DFT results

orthorhombic Ca₂SbPO₆ [Cmcm]
functional: HSE
theoretical energy gap: 4.20 eV

monoclinic BiCaO₂Br [C2/m]
functional: r²SCAN
theoretical energy gap: 2.48 eV

trigonal Al₂Cd₂Se₃Te₂ [P3̄m1], +3% biaxial strain in (0001), no Poisson relaxation
functional: r2SCAN0
theoretical energy gap: 2.82 eV

beta-ditantalum nitride, uniaxial [11̄00] strain of +2.4%
functional: DFT-LDA
theoretical energy gap: 0.00 eV
experiment: unstrained Ta2N (phase not stated): band gap 0 eV (metallic, no gap)

monoclinic C₂₀H₁₂Br₂N₄O₄ [Cc]
functional: DSH
theoretical energy gap: 3.59 eV

monoclinic C₅Cl₂BrI₂N [P2₁/c]
functional: DD-PBE0+SOC
theoretical energy gap: 4.33 eV

tetragonal TeO₂H₂ [P4/mmm]
functional: PBEsol+D3
theoretical energy gap: 0.00 eV

tetragonal AlBa₃O₄F [I4/mcm], constrained to the Sr₃AlO₄F lattice
functional: HSE
theoretical energy gap: 5.85 eV

rhombohedral NbZrRuN₂ [R3m]
functional: DFT-LDA
theoretical energy gap: 0.00 eV

monoclinic In₂AgLiSe₄ [C2]
functional: HSE
theoretical energy gap: 1.81 eV

tetragonal Sn₃AgAu₄Sr₂ [P4̄m2]
functional: HSE
theoretical energy gap: 0.00 eV

rhombohedral Zn₃CoMg₂ [R3̄m]
functional: AM05
theoretical energy gap: 0.00 eV